Calculated properties

- TiWO5 [Amm2], -1% equibiaxial strain in (010): DFT-PBEsol average DOS within approximately ±0.2 eV of the Fermi level 0.103 states/eV per atom, strain-induced change in total energy 4.199 meV/atom, mean in-plane normal stress in the tension-positive convention -4.887 GPa
- niobium(IV) oxide [I4_1/amd], +3% equibiaxial strain in (001): LAK average DOS within approximately ±0.2 eV of the Fermi level 0.305 states/eV per atom
- wolfram [Pm-3n], -2% strain applied along the [111] axis: DFT-PBEsol (remark: doubtful: the average over energy may be far from the value at the Fermi level itself, and can even change the other way) average DOS within approximately ±0.2 eV of the Fermi level 0.373 states/eV per atom
- Ti2MoTe6 [P-6m2], in the W2MoTe6 lattice: DFT (r2SCAN) average DOS within approximately ±0.2 eV of the Fermi level 0.314 states/eV per atom
- Ru3Ni [Pmm2], +1.5% biaxial strain in the (001) plane: DFT-PBEsol average DOS within approximately ±0.2 eV of the Fermi level 1.013 states/eV per atom, mean Fermi speed 3.595 10⁵ m/s, strain-induced change in total energy 9.763 meV/atom, mean in-plane normal stress in the tension-positive convention 8.509 GPa
- YNiCu [Pmma], +2% equibiaxial strain in (100): DFT (r2SCAN) average DOS within approximately ±0.2 eV of the Fermi level 0.599 states/eV per atom, strain-induced change in total energy 3.707 meV/atom, mean in-plane normal stress in the tension-positive convention 1.673 GPa
- SrAu2P2 [I4/mmm], in the SrNi2P2 lattice: mBEEF average DOS within approximately ±0.2 eV of the Fermi level 0.315 states/eV per atom
- Ir3Co4 [Immm]: BEEF-vdW average DOS within approximately ±0.2 eV of the Fermi level 1.417 states/eV per atom, spin polarisation of the electronic states near the Fermi level -11.45 %, maximum site-projected spin moment 1.487 μB
- gadolinium copper oxide [I4/mmm]: DFT-PBEsol average DOS within approximately ±0.2 eV of the Fermi level 0.111 states/eV per atom, spin polarisation of the electronic states near the Fermi level 11.44 %, maximum site-projected spin moment 6.772 μB
- Mn4Co5 [I4/mmm]: DFT (r2SCAN) average DOS within approximately ±0.2 eV of the Fermi level 0.433 states/eV per atom, spin polarisation of the electronic states near the Fermi level -22.64 %, maximum site-projected spin moment 3.504 μB
- TiNi4Al5 [P4/mmm], +1% equibiaxial strain in (001): DFT (LDA) average DOS within approximately ±0.2 eV of the Fermi level 0.502 states/eV per atom
- TaNbCo4Mo2 [P-4m2]: DFT (r2SCAN) average DOS within approximately ±0.2 eV of the Fermi level 1.291 states/eV per atom
- Sc4Ni3In [R-3m], on the lattice of Sc4Pd3In: hybrid DFT (HSE06) average DOS within approximately ±0.2 eV of the Fermi level 0.501 states/eV per atom, arithmetic mean of the Voigt and Reuss shear moduli 22.49 GPa, aggregate Young's modulus Y (VRH) 60.47 GPa, C11 95.18 GPa, C12 63.00 GPa, C13 39.07 GPa
- CoCu [Pm-3m]: HSEsol average DOS within approximately ±0.2 eV of the Fermi level 0.440 states/eV per atom, spin polarisation of the electronic states near the Fermi level -50.09 %, maximum site-projected spin moment 2.167 μB
- MgCuSTe [P4/mmm]: MS-B86bl average DOS within approximately ±0.2 eV of the Fermi level 0.425 states/eV per atom, mean Fermi speed 4.848 10⁵ m/s
- Pt2Si [I4/mmm]: r2SCAN+D3(BJ)-ATM+SOC average DOS within approximately ±0.2 eV of the Fermi level 0.256 states/eV per atom, mean Fermi speed 9.707 10⁵ m/s
- 3R-niobium disulphide, under 4 GPa pressure: DFT (LDA) average DOS within approximately ±0.2 eV of the Fermi level 0.837 states/eV per atom, mean Fermi speed 2.735 10⁵ m/s
- TaTi2Cr4Mo [Pmmm]: hybrid DFT (HSE06) average DOS within approximately ±0.2 eV of the Fermi level 0.744 states/eV per atom
- In3GaN3Sb [P3m1], +0.5% strain applied along the [0001] axis: r2SCAN+rVV10 average DOS within approximately ±0.2 eV of the Fermi level 0.175 states/eV per atom, strain-induced change in total energy 0.047 meV/atom, σ (uniaxial, tension positive) 0.373 GPa
- Cs2NaNbOH5 [I4mm]: DFT-PBEsol (remark: doubtful: the average over energy may be far from the value at the Fermi level itself, and can even change the other way) average DOS within approximately ±0.2 eV of the Fermi level 0.487 states/eV per atom
- Fe6BP2 [P-62m], spins ferromagnetic: AM05 average DOS within approximately ±0.2 eV of the Fermi level 0.764 states/eV per atom, spin polarisation of the electronic states near the Fermi level -74.15 %, maximum site-projected spin moment 2.156 μB
- Y8ON [C2], +3% equibiaxial strain in (010): DFT (r2SCAN) average DOS within approximately ±0.2 eV of the Fermi level 1.408 states/eV per atom, strain-induced change in total energy 8.736 meV/atom, mean in-plane normal stress in the tension-positive convention 1.471 GPa
- indium monobismuthide [P4/nmm], +2% strain along [110], no Poisson relaxation: DFT-PBEsol (remark: doubtful: it relaxed to a cell whose proportions differ from the given one's by over 8%) average DOS within approximately ±0.2 eV of the Fermi level 0.289 states/eV per atom, mean Fermi speed 6.464 10⁵ m/s, strain-induced change in total energy 2.269 meV/atom, σ (uniaxial, tension positive) 1.407 GPa
- Cs2TcF6 [P-3m1]: DFT (r2SCAN) (remark: doubtful: the average over energy may be far from the value at the Fermi level itself, and can even change the other way) average DOS within approximately ±0.2 eV of the Fermi level 1.828 states/eV per atom